Calculated properties

Task: estimate the B2GP-PLYP-D3(BJ)//ωB97X-D3(BJ) result for the gas-phase dissociative electron attachment e⁻ + Zn(OtBu) → Zn + OtBu⁻ (remark: not checked against measurements).
Answer: thermochemical threshold energy at 0 K -0.46 eV

Task: estimate the PBE0-D3(BJ)//ωB97X-D3(BJ) result for the gas-phase dissociative electron attachment e⁻ + WF5(NHtBu) → WF5⁻ + NHtBu (remark: not checked against measurements).
Answer: thermochemical threshold energy at 0 K 0.98 eV

Q: What does PBE0-D3(BJ)//ωB97X-D3(BJ) give for the gas-phase ion-pair formation e⁻ + Ge(allyl)Me3 → GeMe3⁺ + allyl⁻ + e⁻ (remark: not checked against measurements)?
A: The thermochemical threshold energy at 0 K is 8.52 eV.

Q: What does ωB97M-V//ωB97X-D3(BJ) give for the gas-phase DEA reaction ZrH3 + e⁻ → ZrH2 + H⁻ (remark: not checked against measurements)?
A: The thermochemical threshold energy at 0 K is 2.36 eV.

Q: What does B2GP-PLYP-D3(BJ)//ωB97X-D3(BJ) give for the gas-phase dissociative ionization e⁻ + NH2OH → NH2⁺ + OH + 2 e⁻ (parent molecule: hydroxylamine) (remark: this method's mean absolute error is over its lab check's limit)?
A: The thermochemical threshold energy at 0 K is 13.61 eV.

Q: What does B2GP-PLYP-D3(BJ)//ωB97X-D3(BJ) give for the gas-phase ion-pair formation e⁻ + HfHCl2 → HfCl2⁺ + H⁻ + e⁻ (remark: not checked against measurements)?
A: The thermochemical threshold energy at 0 K is 9.93 eV.

Task: estimate the B2GP-PLYP-D3(BJ)//ωB97X-D3(BJ) result for the gas-phase dissociative electron attachment e⁻ + Zn(EtCp)2 → Zn(EtCp)⁻ (as loosely held pieces) + EtCp (remark: not checked against measurements).
Answer: thermochemical threshold energy at 0 K 0.73 eV

Task: estimate the r2SCAN-D4//ωB97X-D3(BJ) result for the gas-phase dissociative ionization e⁻ + IrCp(C2Me2)(CO) → Ir(C2Me2)(CO)⁺ + Cp + 2 e⁻ (C2Me2: 2-butyne) (remark: not checked against measurements).
Answer: thermochemical threshold energy at 0 K 10.57 eV